When interstitial H near the interface of h-BN on monolayer MoS2 (3.6 Å into the h-BN from interface 2, bonded to 1 N at charge +1, bonded to 2 B at charge -1) is calculated with TASK (remark: one site in one model; includes a wider rearrangement of the stack; not converged with the cell's size; the same calculation in HSE06 missed its lab check), the effective correlation energy U (charge 0) is -1.74 eV.

We ran r²SCAN+rVV10//rev-vdW-DF2 on the dissociation of adsorbed SiH into adsorbed H and Si on Mo(321) (remark: the same calculation in rev-vdW-DF2 missed its lab check) and found that its activation barrier from the adsorbed reactant is 0.04 eV.

We ran r²SCAN-D4//ωB97X-D3(BJ) on the gas-phase ion-pair process e⁻ + TiCl(OH) → TiCl⁺ + OH⁻ + e⁻ (remark: not checked against measurements) and found that its thermochemical threshold energy at 0 K is 10.74 eV.

When a parallel bilayer of HfSe2 on ZrSe2 midway between AbC AbC and AbC BcA stacking (sites lettered from the bottom, anions in capitals, strained to a common lattice) is calculated with LDA (remark: not checked against measurements; rough, as the gap is nearly or fully closed), the energy relative to AbC AbC stacking is 42.20 meV per unit cell, the interlayer spacing between the facing atomic planes is 3.035 Å and the electrostatic potential step (vacuum above minus below) is 49.5 mV.

We ran LDA on r²SCAN geometries on slip by 1/6[11-2] on (111) in GaSb (F-43m) (in the glide set, with 2×10²⁰ free holes per cm³) (remark: not checked against measurements) and found that its unstable stacking fault energy (relaxed only along the normal) is 1075 mJ/m² and its fault energy after the whole slip (relaxed only along the normal) is 45.2 mJ/m².

When polar orthorhombic (Pca21) HfO2 with Ca on 3.12% of the cation sites and compensating vacancies on 1.56% of the O sites ((001) film at +2% biaxial strain, one quasi-random Hf31CaO63 cell) is calculated with r²SCAN+rVV10, the mean Bader charge of Ca is 1.58 e, the mean Bader charge of Hf is 2.73 e and the mean Bader charge of O is -1.37 e.

When a substrate-free HfO2 film with a thickness of 8 cation layers, cut parallel to the (011) plane of the polar Pca21 crystal (polar axis c, with 1 × (F⁻ added on the positive face and O replaced by F on the negative face) per 37 Å² cell) is calculated with one-shot HSE06 on r²SCAN+rVV10 orbitals and geometries (remark: not checked against measurements), the surface energy (mean of both faces, relative to the crystal and free HF and H2O at 0 K) is 0.91 J/m2, the energy relative to the bulk monoclinic (P21/c) phase and free HF and H2O at 0 K is 335.9 meV per cation and the energy of the crystal that it was cut from relative to the bulk monoclinic (P21/c) phase is 71.9 meV per cation.

When a Zn atom (bonded to 4 O at 1.91 to 2.05 Å) in amorphous Ga-Zn oxide (Ga:Zn = 1:5) (defect-free, quenched sample 1) is calculated with HSE06 on r²SCAN geometries (remark: such values missed their lab check; a learned potential made the glass; the sign means little, as η is near 1), the quadrupole coupling C_Q of ⁶⁷Zn is 23.5 MHz.

When Na on Ti's site in TiN (Fm-3m) (rich limits set by the pure elements or spontaneous vacancies, ignoring other compounds) is calculated with r2SCAN (remark: not checked against measurements), the solution energy (Ti-rich, Na from bulk Na) is 2.00 eV and the solution energy (N-rich, Na from bulk Na) is -0.21 eV.

We ran rev-vdW-DF2 on monolayer ZrS2 on monolayer GaSe in parallel alignment, on sliding from AbbA BcA to AbbA CaB registry (sites lettered from the bottom, anions in capitals, strained to a common lattice) (remark: not checked against measurements) and found that its lattice constant is 3.720 Å, its change in the electrostatic potential step (vacuum above minus below) is 68.5 mV and its switchable 2D polarization (half the magnitude of the change in the vertical dipole per area) is 0.303 pC/m.

When a Br atom (bonded to H, and to Ru of the surface; donating an H bond to O) of intact adsorbed HBr on O-precovered Ru(0001) (0.25 ML, hcp sites, 2×2) (coverage 0.99 per nm²) is calculated with RPBE ΔSCF on r²SCAN+rVV10 geometries (remark: not checked against measurements; at best metastable, as a reacted form is lower), the core-level Br 3d5/2 binding-energy shift (relative to Br bonded to H in gaseous HBr, after adding the adsorbate-free surface's work function) is -1.80 eV.

When MoOF4 adsorbed on a full inhibitor layer of acetylacetone (enol) (bound by Hacac + NH2* → C5H7O2* + NH3; 3.4 per nm²), less one molecule per cell, on a-Si3N4 with 4.3 NH2/nm² and 4.3 NH/nm² (1.16 nm² cell) is calculated with r²SCAN+rVV10 (remark: not checked against measurements; one patch of a glass that a learned potential made; the slab has a lower form), the molecular adsorption energy (negative if bound) is -1.31 eV.

When single manganese adatom on suspended monolayer WSe2 (1H polytype) without defects is calculated with HSE06+rVV10 on r²SCAN+rVV10 geometries (remark: not checked against measurements; assumes that the spin changes freely), the barrier to pass through the sheet from where it lands is 1.43 eV.

When W randomly substituted for Ta in trigonal Ta2N (P-3m1, #164) (3.0 per 100 lattice sites, or 5% of the Ta sites) is calculated with PBEsol, the typical distance from W to the nearest W is 3.47 Å, the typical distance from W to the nearest N is 2.15 Å, the typical distance from W to the nearest Ta is 2.93 Å, the typical distance from N to the nearest N is 3.05 Å, the typical distance from N to the nearest Ta is 2.15 Å and the typical distance from Ta to the nearest Ta is 2.94 Å.

We ran HISS on a Si dangling bond (backed by two N and one O) near the interface of Si4O5N2 on Si(001) (4.1 Å into the amorphous Si4O5N2 from interface 1, total charge 0, reaction: Si-H + H2O → Si-OH + H2) (remark: one path at one site in one model; an end point may not be fully relaxed; not checked against measurements) and found that its energy of the initial state relative to the neutral passivated site alone and H2O in the gas is -0.11 eV, its energy of the transition state relative to the neutral passivated site alone and H2O in the gas is -0.04 eV and its energy of the final state relative to the neutral passivated site alone and H2O in the gas is -2.04 eV.

We ran DD-PBE0 on HSE06 geometries on Zr on Al's site in α-Al2O3 (R-3c) (charge -1, spin 1, about C3 symmetry) and found that its net spin on all the Al atoms is 0.10 electrons, its net spin on all the O atoms is 0.56 electrons and its net spin on all the Zr atoms is 1.34 electrons.